Simulation summary

At the LDA level, ordered GaP0.5As0.5 [Cm] (-3% biaxial strain parallel to (100), zero out-of-plane strain) shows a hole eff. mass (directional harmonic avg.) of 0.181 m_e, an E_strained − E_unstrained of 26.31 meV/atom and a mean in-plane stress σ∥ (positive = tensile) of -7.001 GPa.